Computed values

hexagonal Pb1 S2 Ta1 (P6₃/mmc); vdW-DF-cx; ΔEf: -0.94 eV/atom
ThBe2H2 (P-3m1); PBEsol; ρel-ph (T = 300 K, lowest-resistivity direction): 9.30 micro-ohm cm; ratio of the resistivity along the least conductive direction to that along the most conductive: 2.71; ρph(77 K) from Ziman's resistivity formula: 1.30 micro-ohm cm; phonon-limited temperature coefficient of resistivity α (300 K): 0.50 % per K; Drude scattering time τ at room temperature: 55.1 fs; Drude plasma frequency ωp from PBEsol: 2.35 eV